Computed values

With the Bethe-Salpeter equation for an X-ray absorption spectrum (on r²SCAN's bands), we obtain for F3N (Fd-3) (element: F) a F K-edge XANES first-peak cross section (BSE) of 4.83 Mb.